Calculated properties

Q: What does DFT-PBEsol give for a (010) thin film of ordered Hf₀.₅Zr₀.₅Si (around 11 Å in thickness, indices relative to the ordered structure's axes, outermost Zr exchanged for Ta)?
A: The electron work function is 4.48 eV.

Task: estimate the DFT-PBE result for the (010) surface of PdNiGe (space group Amm2) (11.1 Å film).
Answer: electron work function 4.64 eV

Task: estimate the DFT (LDA) result for the (010) surface of ordered Zr₁.₅Ti₀.₅N (space group Amm2, orthorhombic) (thickness t = 15.4 Å).
Answer: electron work function 3.64 eV

Task: estimate the DFT-PBEsol result for the (110) surface of beta-ZrSi (space group Cmcm) (13.9 Å film).
Answer: electron work function 2.80 eV